CaBa3SbTe2Cl (Immm); PET-MAD-S 1.6 (machine-learned potential); Debye temperature from elastic constants 194.2 K
Cs5F4Br (C2/m); PBEsol; Debye temperature from elastic constants 134.5 K
Cd2HgMgTe4 (Cm); PET-OMat-S (machine-learned potential); Debye temperature from elastic constants 153.8 K
Ta2Hf2CN3 (Cmmm); PBEsol; Debye temperature from elastic constants 509.6 K
Al3As2Sb (Pmn21); PET-MAD-S 1.6 (machine-learned potential); Debye temperature from elastic constants 341.1 K
Ni2Ti2GeSi (R3m); PBEsol; Debye temperature from elastic constants 542.0 K
Sb2OSeS (P1); LDA; Debye temperature from elastic constants 200.6 K
ZrHf3N4 (Pmmm); PBEsol; Debye temperature from elastic constants 541.1 K
Ni4LiSb (C2/m); PBEsol; Debye temperature from elastic constants 412.3 K
Ru2NbTi (P4/mmm); HSE06; Debye temperature from elastic constants 456.6 K
AuGa2AlSb4 (C2/m); PBEsol; Debye temperature from elastic constants 155.8 K
Al2ZnNiIr2Ti3 (Amm2); PBEsol; Debye temperature from elastic constants 405.7 K
Pt2NaKRb2C4 (Cm); PET-OMAD-S (machine-learned potential); Debye temperature from elastic constants 224.3 K
AlZnIr2 (P4/mmm); PBEsol; Debye temperature from elastic constants 395.9 K
RbAlTe2 (I4/mcm); SG4; Debye temperature from elastic constants 166.7 K
LaHgO6I (P312); PBEsol; Debye temperature from elastic constants 300.8 K